Calculations on Ca on Sb's site in rhombohedral Sb2Te3 (R-3m) (with the pure elements as reservoirs) with r²SCAN+rVV10 with HSE06 band edges (remark: an unsure finite-size correction; not checked against measurements) yield a formation energy with Fermi level in mid gap of -3.35 eV and a most stable charge with Fermi level in mid gap of -1 e. Calculations on a Ba atom occupying an Al lattice site (BaAl) in AlAs8Ga7 (F-43m, No. 216) (an ordered alloy, with the pure elements as reservoirs) with DFT-HSE06 (remark: not checked against measurements) yield a formation energy with Fermi level in mid gap of 2.29 eV, a most stable charge with Fermi level in mid gap of -1 e, a formation energy with Fermi level at valence band top (charge +1) of 2.09 eV, a formation energy with Fermi level at valence band top (charge 0) of 2.31 eV and a formation energy with Fermi level at valence band top (charge -1) of 3.03 eV. Calculations on interstitial H in InAl3As4 (P-43m) (an ordered alloy, with the pure elements as reservoirs) with r²SCAN with HSE06 band edges (remark: a lower state may be missing; not checked against measurements) yield a formation energy with Fermi level in mid gap of 1.29 eV and a most stable charge with Fermi level in mid gap of -1 e. With DFT-HSE06, we obtain for Mo on Al's site in Al2SbAs (P-4m2) (an ordered alloy, with the pure elements as reservoirs) (remark: a hybrid suits this metal reservoir poorly; not checked against measurements) a formation energy with Fermi level in mid gap of 2.84 eV, a most stable charge with Fermi level in mid gap of 0.00 e, a formation energy with Fermi level at valence band top (charge +1) of 2.33 eV and a formation energy with Fermi level at valence band top (charge 0) of 2.84 eV.